{"compound": "La4YIn5", "space_group": "P4/mmm, No. 123", "method": "r2SCAN", "unscreened plasma energy of the conduction electrons [eV]": 2.93, "smallest eigenvalue of the unscreened plasma frequency tensor [eV]": 2.29, "ħω of the lowest plasmon [eV]": 10.27, "negative of the ratio of the real to the imaginary part of the permittivity at 633 nm": 0.22, "solar absorptivity of the opaque material [%]": 39, "T_vis of a 10 nm film [%]": 21}
{"compound": "Ca2MgZn3Ge4", "space_group": "P-4m2", "method": "r2SCAN", "unscreened plasma energy of the conduction electrons [eV]": 4.90, "smallest eigenvalue of the unscreened plasma frequency tensor [eV]": 1.42, "ħω of the lowest plasmon [eV]": 13.89, "solar absorptivity of the opaque material [%]": 45, "T_vis of a 10 nm film [%]": 22, "width of the photon-energy range with hyperbolic dispersion [eV]": 0.80}
{"compound": "Ru2AlSn", "space_group": "Fm-3m, No. 225", "method": "r2SCAN", "unscreened plasma energy of the conduction electrons [eV]": 5.94, "ħω of the lowest plasmon [eV]": 1.49, "optical transparency window width ΔE above the plasmon [eV]": 0.00, "solar absorptivity of the opaque material [%]": 47, "T_vis of a 10 nm film [%]": 32, "average imaginary part of the interband relative permittivity (800–2500 nm)": 4.3}
{"compound": "Zr4RhZn", "space_group": "I422, No. 97", "method": "r2SCAN", "unscreened plasma energy of the conduction electrons [eV]": 2.68, "smallest eigenvalue of the unscreened plasma frequency tensor [eV]": 2.35, "ħω of the lowest plasmon [eV]": 15.99, "negative of the ratio of the real to the imaginary part of the permittivity at 633 nm": 0.34, "solar absorptivity of the opaque material [%]": 35, "T_vis of a 10 nm film [%]": 24}